Compound & Symmetry & Theory & Remark & Alloy formation enthalpy from the Pm-3m parent compounds ScRu and AlRu [meV per atom] \\
\hline
Sc$_2$AlRu$_3$ & P-3m1 & revPBE & doubtful: it includes the strain energy of another functional's geometry & 12.43 \\